transition-state theory on PBEsol with r2SCAN+rVV10's prefactor run on magnesium adatom on copper (100) (remark: the same calculation in r2SCAN+rVV10 missed its lab check on barriers) finished: rate constant k_hop(25 °C) per path, easiest direction = 7.2e+07 s⁻¹, rate constant k_hop(100 °C) per path, easiest direction = 6.5e+08 s⁻¹, rate constant k_hop(250 °C) per path, easiest direction = 7.9e+09 s⁻¹, rate constant k_hop(400 °C) per path, easiest direction = 3.2e+10 s⁻¹